{"compound": "MoPt2Al", "space_group": "P4/mmm, tetragonal", "method": "LDA", "remark": "without LO-TO splitting", "top zone-centre optical mode [cm-1]": 346}
{"compound": "NiAs-type AlP", "space_group": "P63/mmc, hexagonal", "system": "at 2 GPa", "method": "GFN1-xTB (tight binding)", "remark": "without LO-TO splitting", "top zone-centre optical mode [cm-1]": 279}